Simulation summary

According to B1WC, Al4Se3STe2 (space group Cm) has an excess enthalpy over a mechanical mixture of I41md Al2Se2Te and I41md Al2S2Te of 0.639 meV/atom.